First-principles data

crystal & symmetry & case & functional & remark & result \\
\hline
Zn₂SnGeP₄ & I4̄ & (110)-oriented surface & band alignment (HSE06, as a correction to r²SCAN+rVV10) & about 0.4 eV more on a face of like energy & band-edge margin for hydrogen production at pH 7 with the HSE06 hybrid functional 0.28 eV \\
Ag₂ZnGeTe₃S & Cm & (111̄)-oriented surface & band alignment (HSE06, as a correction to r²SCAN+rVV10) & - & band-edge margin for hydrogen production at pH 7 with the HSE06 hybrid functional -0.65 eV; band-edge overpotential for oxygen evolution χ(O₂) at pH 7 (HSE06) 0.02 eV; lesser of the H₂ and O₂ evolution margins in neutral water at the lowest-energy facet with the HSE06 hybrid functional -0.65 eV \\
chalcopyrite copper gallium telluride & I4̄2d & (110)-oriented surface, against: water & band alignment (HSE06, as a correction to r²SCAN+rVV10) & - & band-edge margin for hydrogen production at pH 7 with the HSE06 hybrid functional 0.28 eV; band-edge overpotential for oxygen evolution χ(O₂) at pH 7 (HSE06) -0.11 eV; limiting margin by which the HSE06 band edges straddle the water redox potentials at pH 7 -0.11 eV \\
Cu2ZnSiS4 & Pc & (010) surface & band alignment (HSE06, as a correction to r²SCAN+rVV10) & - & band-edge margin for hydrogen production at pH 7 with the HSE06 hybrid functional 1.06 eV; band-edge overpotential for oxygen evolution χ(O₂) at pH 7 (HSE06) 0.83 eV; lesser of the H₂ and O₂ evolution margins in neutral water at the lowest-energy facet with the HSE06 hybrid functional 0.83 eV \\
ZnGaAsS & R3m & (112̄0)-oriented surface & band alignment (HSE06, as a correction to r²SCAN+rVV10) & - & band-edge margin for hydrogen production at pH 7 with the HSE06 hybrid functional 0.56 eV; band-edge overpotential for oxygen evolution χ(O₂) at pH 7 (HSE06) 0.25 eV; lesser of the H₂ and O₂ evolution margins in neutral water at the lowest-energy facet with the HSE06 hybrid functional 0.25 eV \\
stannite Cu₂CdSiTe₄ & I4̄2m & (001)-oriented surface & band alignment (HSE06, as a correction to r²SCAN+rVV10) & - & band-edge margin for hydrogen production at pH 7 with the HSE06 hybrid functional 0.50 eV; band-edge overpotential for oxygen evolution χ(O₂) at pH 7 (HSE06) -0.32 eV; lesser of the H₂ and O₂ evolution margins in neutral water at the lowest-energy facet with the HSE06 hybrid functional -0.32 eV \\
LiIn₂S₃Br & R3̄m & (011̄2)-oriented surface & band alignment (HSE06, as a correction to r²SCAN+rVV10) & - & band-edge margin for hydrogen production at pH 7 with the HSE06 hybrid functional 0.13 eV; band-edge overpotential for oxygen evolution χ(O₂) at pH 7 (HSE06) 1.35 eV; lesser of the H₂ and O₂ evolution margins in neutral water at the lowest-energy facet with the HSE06 hybrid functional 0.13 eV \\
Cd₃PCl₃ & P3̄m1 & (0001)-oriented surface, atoms: as cut, against: water & band alignment (HSE06, as a correction to r²SCAN+rVV10) & from the mean of two faces 1.1 eV apart & band-edge margin for hydrogen production at pH 7 with the HSE06 hybrid functional -0.46 eV; band-edge overpotential for oxygen evolution χ(O₂) at pH 7 (HSE06) 2.15 eV; limiting margin by which the HSE06 band edges straddle the water redox potentials at pH 7 -0.46 eV \\
K₃BiO₃ & I4̄3m & (100)-oriented surface & band alignment (HSE06, as a correction to r²SCAN+rVV10) & - & band-edge margin for hydrogen production at pH 7 with the HSE06 hybrid functional 3.87 eV; band-edge overpotential for oxygen evolution χ(O₂) at pH 7 (HSE06) -1.02 eV; lesser of the H₂ and O₂ evolution margins in neutral water at the lowest-energy facet with the HSE06 hybrid functional -1.02 eV \\
2H-AgCoO2 & P63/mmc & (10-10) surface, against: water & band alignment (HSE06, as a correction to r²SCAN+rVV10) & - & band-edge margin for hydrogen production at pH 7 with the HSE06 hybrid functional 0.34 eV; band-edge overpotential for oxygen evolution χ(O₂) at pH 7 (HSE06) 1.20 eV; limiting margin by which the HSE06 band edges straddle the water redox potentials at pH 7 0.34 eV \\
chalcopyrite copper aluminum ditelluride & - & (110)-oriented surface & band alignment (HSE06, as a correction to r²SCAN+rVV10) & - & band-edge margin for hydrogen production at pH 7 with the HSE06 hybrid functional 0.87 eV; band-edge overpotential for oxygen evolution χ(O₂) at pH 7 (HSE06) 0.16 eV; lesser of the H₂ and O₂ evolution margins in neutral water at the lowest-energy facet with the HSE06 hybrid functional 0.16 eV \\
B3 magnesium sulfide & - & (110)-oriented surface & band alignment (HSE06, as a correction to r²SCAN+rVV10) & - & band-edge margin for hydrogen production at pH 7 with the HSE06 hybrid functional 1.53 eV; band-edge overpotential for oxygen evolution χ(O₂) at pH 7 (HSE06) 1.97 eV; lesser of the H₂ and O₂ evolution margins in neutral water at the lowest-energy facet with the HSE06 hybrid functional 1.53 eV \\
chalcopyrite zinc silicon arsenide & - & (110)-oriented surface, against: water & band alignment (HSE06, as a correction to r²SCAN+rVV10) & - & band-edge margin for hydrogen production at pH 7 with the HSE06 hybrid functional 0.38 eV; band-edge overpotential for oxygen evolution χ(O₂) at pH 7 (HSE06) 0.13 eV; limiting margin by which the HSE06 band edges straddle the water redox potentials at pH 7 0.13 eV \\
AgMgGaTe3 & P-4 & (110) surface, against: water & band alignment (HSE06, as a correction to r²SCAN+rVV10) & - & band-edge margin for hydrogen production at pH 7 with the HSE06 hybrid functional -0.02 eV; band-edge overpotential for oxygen evolution χ(O₂) at pH 7 (HSE06) 0.37 eV; lesser of the H₂ and O₂ evolution margins in neutral water at the lowest-energy facet with the HSE06 hybrid functional -0.02 eV \\
Ruddlesden-Popper Ca₃Ti₂O₇ & - & (100)-oriented surface & band alignment (HSE06, as a correction to r²SCAN+rVV10) & - & band-edge margin for hydrogen production at pH 7 with the HSE06 hybrid functional 2.78 eV; band-edge overpotential for oxygen evolution χ(O₂) at pH 7 (HSE06) 0.06 eV; lesser of the H₂ and O₂ evolution margins in neutral water at the lowest-energy facet with the HSE06 hybrid functional 0.06 eV \\
Ag2CdSiTe3Se & Cm & (221) surface & band alignment (HSE06, as a correction to r²SCAN+rVV10) & a learned potential puts a cut that couldn't be used 0.08 J/m² lower & band-edge margin for hydrogen production at pH 7 with the HSE06 hybrid functional -0.21 eV; band-edge overpotential for oxygen evolution χ(O₂) at pH 7 (HSE06) 0.24 eV; lesser of the H₂ and O₂ evolution margins in neutral water at the lowest-energy facet with the HSE06 hybrid functional -0.21 eV \\
MgZnS₂ & Pna2₁ & (010)-oriented surface, against: water & band alignment (HSE06, as a correction to r²SCAN+rVV10) & - & band-edge margin for hydrogen production at pH 7 with the HSE06 hybrid functional 1.10 eV; band-edge overpotential for oxygen evolution χ(O₂) at pH 7 (HSE06) 1.76 eV; lesser of the H₂ and O₂ evolution margins in neutral water at the lowest-energy facet with the HSE06 hybrid functional 1.10 eV \\
BeTe & F-43m & (110) surface, atoms: as cut, against: water & band alignment (HSE06, as a correction to r²SCAN+rVV10) & - & band-edge margin for hydrogen production at pH 7 with the HSE06 hybrid functional 1.44 eV; band-edge overpotential for oxygen evolution χ(O₂) at pH 7 (HSE06) -0.01 eV; limiting margin by which the HSE06 band edges straddle the water redox potentials at pH 7 -0.01 eV \\
germanium arsenide & C2/m & (201̄)-oriented surface & band alignment (HSE06, as a correction to r²SCAN+rVV10) & - & band-edge margin for hydrogen production at pH 7 with the HSE06 hybrid functional 0.00 eV; band-edge overpotential for oxygen evolution χ(O₂) at pH 7 (HSE06) -0.51 eV; lesser of the H₂ and O₂ evolution margins in neutral water at the lowest-energy facet with the HSE06 hybrid functional -0.51 eV \\
Hg₃BeTe₄ & I4̄2m & (001)-oriented surface, against: water & band alignment (HSE06, as a correction to r²SCAN+rVV10) & about 0.5 eV less on a face of like energy & band-edge margin for hydrogen production at pH 7 with the HSE06 hybrid functional 0.03 eV \\
ScHCl₂ & P6₃/mmc & (0001)-oriented surface & band alignment (HSE06, as a correction to r²SCAN+rVV10) & - & band-edge margin for hydrogen production at pH 7 with the HSE06 hybrid functional 0.80 eV; band-edge overpotential for oxygen evolution χ(O₂) at pH 7 (HSE06) 2.13 eV; lesser of the H₂ and O₂ evolution margins in neutral water at the lowest-energy facet with the HSE06 hybrid functional 0.80 eV \\
K₂TiTeO₆ & R3 & (112̄0)-oriented surface & band alignment (HSE06, as a correction to r²SCAN+rVV10) & a learned potential puts a cut that couldn't be used 0.24 J/m² lower & band-edge margin for hydrogen production at pH 7 with the HSE06 hybrid functional 0.63 eV; band-edge overpotential for oxygen evolution χ(O₂) at pH 7 (HSE06) 2.32 eV; lesser of the H₂ and O₂ evolution margins in neutral water at the lowest-energy facet with the HSE06 hybrid functional 0.63 eV \\
zinc-blende ZnPo & - & (110)-oriented surface & band alignment (HSE06, as a correction to r²SCAN+rVV10) & - & band-edge margin for hydrogen production at pH 7 with the HSE06 hybrid functional -0.50 eV; band-edge overpotential for oxygen evolution χ(O₂) at pH 7 (HSE06) -0.19 eV; lesser of the H₂ and O₂ evolution margins in neutral water at the lowest-energy facet with the HSE06 hybrid functional -0.50 eV \\
Hg₄BeSe₅ & I4̄ & (210)-oriented surface, against: water & band alignment (HSE06, as a correction to r²SCAN+rVV10) & - & band-edge margin for hydrogen production at pH 7 with the HSE06 hybrid functional -1.22 eV; band-edge overpotential for oxygen evolution χ(O₂) at pH 7 (HSE06) 0.61 eV; limiting margin by which the HSE06 band edges straddle the water redox potentials at pH 7 -1.22 eV \\
zinc telluride & F4̄3m & (110)-oriented surface, atoms: as cut, against: water & band alignment (HSE06, as a correction to r²SCAN+rVV10) & - & band-edge margin for hydrogen production at pH 7 with the HSE06 hybrid functional 1.22 eV; band-edge overpotential for oxygen evolution χ(O₂) at pH 7 (HSE06) -0.02 eV; limiting margin by which the HSE06 band edges straddle the water redox potentials at pH 7 -0.02 eV \\